Computed values

an O vacancy in the interfacial region of orthorhombic HfO2(100) on amorphous Al2O3 (at a depth of 4.6 Å inside the orthorhombic HfO2, measured from interface 2, with 3 Hf nearest neighbours) was studied in TASK (remark: one site in one model; a metastable level in HSE06; the same calculation in HSE06 missed its lab check), where its defect charge transition energy (0/-1) above the valence band edge of orthorhombic HfO2 equals 5.09 eV and its defect charge transition energy (-1/-2) above the valence band edge of orthorhombic HfO2 equals 4.78 eV.
a near-interface O vacancy complexed with 2 H atoms at o-HfO2(100)/a-SiO2 (within orthorhombic-phase HfO2 at a distance of 0.7 Å from interface 1) was studied in HISS (remark: one site in one model; a metastable level in HSE06; the passivant doesn't stay bonded at the defect; its depth differs with its charge; the same calculation in HSE06 missed its lab check), where its defect charge transition energy (+4/+3) above the valence band edge of orthorhombic HfO2 equals 4.15 eV and its defect charge transition energy (+3/+2) above the valence band edge of orthorhombic HfO2 equals 1.98 eV.